First-principles data

In-Ga-Zn oxide (amorphous, 1:1:4 metal atomic ratio), O atom (neighbours Zn at 1.92 Å (which has 4 O), In at 2.10 Å (4 O), In at 2.14 Å (5 O), Zn at 2.27 Å (5 O)), non-defective cell, melt-quench realization 5, spectrum broadened by 1 eV, photon energies calibrated using the experimental ZnO peak by r²SCAN with a full core hole (remark: not checked against measurements; a learned potential made the glass) -> X-ray absorption cross-section σ at O K-edge peak 1 of 4 1.08 Mb, O K-edge XANES peak height (absolute cross section, 2nd of 4 peaks) 1.01 Mb, O K-edge XAS peak height (absolute cross section, 3rd of 4 peaks) 0.47 Mb, absolute height of the 4th of 4 oxygen K-edge XAS peaks 0.55 Mb